Calculated properties

When the (010) surface of Be2HgZnSe4 (Cm) (3.9 Å film) is calculated with DFT (PBEsol), the ionization potential is 6.06 eV.
When a Bi<sub>2</sub>Ca<sub>2</sub>Cd(100) slab (Cmc2<sub>1</sub>) (9.5 Å thick) is calculated with hybrid DFT (HSE06), the ionization potential is 4.04 eV.
We ran hybrid DFT (HSE06) on an AgCs<sub>2</sub>CuO<sub>4</sub>(010) slab (Amm2) (7.8 Å thick) and found that its ionization potential is 4.79 eV.
We ran DFT (LDA) on a sheet of IScTe (P3m1) (1-layer) (remark: doubtful) and found that its ionization potential is 5.44 eV.
When a MgPb<sub>4</sub>S<sub>4</sub>Se(110) slab (C2/m) (11.6 Å thick) is calculated with TASK, the ionization potential is 4.78 eV.
When the (11-20) surface of Sc4SnC2Se (P-6m2) (5.1 Å film) is calculated with DFT (r2SCAN), the ionization potential is 3.61 eV.
When a sheet of Sn4PtS5Se5 (Cm) (1 layer) is calculated with rev-vdW-DF2 (remark: doubtful), the ionization potential is 6.10 eV.
When a BaRb<sub>2</sub>Se<sub>4</sub>Sn<sub>2</sub>(100) slab (C2/m) (8.1 Å thick) is calculated with hybrid DFT (HSE06), the ionization potential is 5.17 eV.
We ran r2SCAN+SOC on a Br<sub>2</sub>Cl<sub>4</sub>Rb<sub>2</sub>Zr(010) slab (C2/m) (10.9 Å thick) and found that its ionization potential is 7.18 eV.
We ran hybrid DFT (HSE06) on the (010) surface of Zn5SSe2Te2 (Cm) (4.1 Å film) and found that its ionization potential is 6.26 eV.
When a delafossite AgO<sub>2</sub>Sc(11-20) slab (4.8 Å thick) is calculated with DFT (r2SCAN), the ionization potential is 4.81 eV.
We ran DFT (r2SCAN) on the (110) surface of ZrSnS4 (Imma) (5.1 Å film) and found that its ionization potential is 6.25 eV.
When a sheet of Bi<sub>2</sub>Po<sub>2</sub>S (R-3m) (1-layer) is calculated with rev-vdW-DF2, the ionization potential is 5.11 eV.
We ran hybrid DFT (HSE06) on the (10-11) surface of ZrGe2O6 (P-31m) (12.4 Å film) and found that its ionization potential is 8.24 eV.
We ran r2SCAN+rVV10 on a sheet of BrHIY (P-3m1) (1-layer) (remark: doubtful) and found that its ionization potential is 6.40 eV.
We ran r2SCAN+SOC on an ordered Si<sub>0.5</sub>Sn<sub>0.5</sub>(001) slab (Fmmm) (11.0 Å film with H-terminated surfaces) and found that its ionization potential is 4.20 eV.
When the (110) surface of Rb3TaSe2Po2 (Fmm2) (21.2 Å film) is calculated with SCAN+rVV10, the ionization potential is 4.99 eV.
When the (11-20) surface of CaHgI2 (R-3m) (6.6 Å film) is calculated with DFT (LDA), the ionization potential is 6.11 eV.
We ran DFT (LDA) on a sheet of SSeSn (C2/c) (1-layer) and found that its ionization potential is 6.50 eV.
We ran GAM on a CdPb<sub>2</sub>S<sub>2</sub>Se(010) slab (P1) (4.2 Å thick) and found that its ionization potential is 4.97 eV.
When V<sub>Te</sub><sup>×</sup> (site 2 of 9) in a sheet of Bi<sub>3</sub>InSb<sub>2</sub>Te<sub>9</sub> (30-atom simulation cell) is calculated with r2SCAN+rVV10 (remark: doubtful), the ionization potential is 4.71 eV.
We ran DFT (LDA) on a CoH<sub>6</sub>LiNa<sub>2</sub>(11-20) slab (P-3m1) (7.5 Å thick) and found that its ionization potential is 4.19 eV.
We ran HISS on an AlP(001) slab (P4<sub>2</sub>/mnm) (3.9 Å thick) and found that its ionization potential is 6.75 eV.
When the (110) surface of Rb2PbO3 (Pnma) (7.9 Å film) is calculated with TASK, the ionization potential is 4.11 eV.
We ran DFT (r2SCAN) on a BeP<sub>2</sub>(001) slab (C2/c) (11.2 Å thick) and found that its ionization potential is 4.53 eV.
When the (010) surface of SrAu2SiSe4 (I222) (11.6 Å film) is calculated with DFT (PBEsol), the ionization potential is 5.03 eV.
We ran HSE06+D3 on a sheet of ordered HfS<sub>1.5</sub>Te<sub>0.5</sub> (C2/m) (2-layer) and found that its ionization potential is 5.39 eV.
We ran hybrid DFT (HSE06) on a CdGa<sub>2</sub>O<sub>6</sub>Sn(001) slab (C2/c) (11.1 Å thick) and found that its ionization potential is 7.16 eV.
We ran hybrid DFT (HSE06) on the (010) surface of MgY2HfO6 (P21/c) (11.3 Å film) and found that its ionization potential is 6.80 eV.
We ran r2SCAN+D3(BJ) on a MgN<sub>2</sub>Zn<sub>2</sub>(11-20) slab (P-3m1) (9.9 Å thick) and found that its ionization potential is 4.54 eV.
We ran PBEsol+D3(BJ) on the (11-20) surface of SrBeAsH (P3m1) (5.9 Å film) and found that its ionization potential is 4.10 eV.
When a PSr<sub>2</sub>(11-20) slab (R-3m) (8.8 Å thick) is calculated with hybrid DFT (HSE06), the ionization potential is 2.52 eV.